Simulation summary

Crystal & Case & Functional & Remark & Result \\
\hline
otherwise H-covered Si(110) & band of the bend of SiH bonded to three Si (6 modes per cell) at the reacting site before the step SiHCl3(g) → SiHCl2* + Cl* (at two bonded surface atoms (bare Si and bare Si)), 1.3 nm² cell & rev-vdW-DF2 & not checked against measurements & per-cell infrared absorption intensity for light polarized normal to the surface 3.2 km/mol \\
β-Si₃N₄(0001) with 6.0 NH₂/nm² and 6.0 NH/nm² & band of the twist of SiH2 bonded to I and N (mixed with the bend of NH bonded to two Si; skeletal bend at SiH2 bonded to I and N; one mode per cell) at the reacting site after the step N-H* + SiH2I2 → N-SiH2I* + HI, cell covering 1.5 square nanometres & DFT (PBEsol) & not checked against measurements; the product may have lower forms & per-cell infrared absorption intensity for light polarized normal to the surface 58 km/mol \\
hydroxylated monoclinic HfO₂(1̄11) with terminal and bridging OH densities of 2.3 and 2.3 nm⁻² respectively & band of the torsion of OH bonded to Hf (the lower in wavenumber of 2 such; one mode per cell) at the reacting site after the step O-H* + HfI4 → O-HfI3* + HI, cell covering 1.3 square nanometres & DFT (PBEsol) & not checked against measurements; the product may have lower forms; less sure, as it couples to atoms that were held; rough, from few k-points & infrared intensity per cell, sum of the two in-plane polarizations 180 km/mol \\
hydroxylated α-cristobalite SiO₂(101) (single silanols, 4.9 OH/nm²) & band of the Mo-O stretch of OH bonded to Mo (one mode per cell) at the reacting site after the step O-MoCl4* + H2O + H2O → O-MoCl3(OH)* + HCl + H2O (earlier: MoCl5 binds at O-H and loses Cl as HCl), cell covering 1.6 square nanometres & r2SCAN+rVV10 & not checked against measurements; the product may have lower forms & per-cell infrared absorption intensity for light polarized normal to the surface 13 km/mol \\
AlN(0001) surface with 75% of the surface Al sites terminated by OH and 25% by H₂O & band of the Al-O stretch of OH bonded to Al (mixed with the motion of the slab's own bonds; 8 modes per cell), cell covering 1.0 square nanometres & DFT (PBEsol) & not checked against measurements; the slab has an unscreened polarization field & per-cell infrared absorption intensity for light polarized normal to the surface 7.7 km/mol \\
saturated GaN(101̄0) with one Ga–NH₂ bond per topmost Ga and one N–H bond per topmost N & band of the antisymmetric Ga-N stretch of NH bonded to three Ga (mixed with the skeletal bend at NH bonded to three Ga; skeletal bend at Ga bonded to four N; 11 modes per cell), cell covering 1.0 square nanometres & r2SCAN+rVV10 & not checked against measurements; less sure, as it couples to atoms that were held & per-cell infrared absorption intensity for light polarized normal to the surface 3.3 km/mol \\
otherwise H-covered Ge(110) & band of the bend of GeH bonded to two Ge (the lower in wavenumber of 2 such; one mode per cell) at the reacting site after the step GeH3* → GeH* + H2(g) (at two bonded surface atoms (Ge-GeH3 and Ge-H)), 1.4 nm² cell & DFT (PBEsol) & not checked against measurements; the product may have lower forms & per-cell infrared absorption intensity for light polarized normal to the surface 0.2 km/mol \\
hydroxylated MgO(111), with 13.1 bridging OH per nm² & band of the O-H stretch of weakly hydrogen-bonded OH bonded to three Mg (one mode per cell) at the reacting site after the step O-H* + MoO2Cl2 → O-MoO2Cl* + HCl, cell covering 0.9 square nanometres & DFT (PBEsol) & not checked against measurements; the product may have lower forms & per-cell infrared absorption intensity for light polarized normal to the surface 99 km/mol \\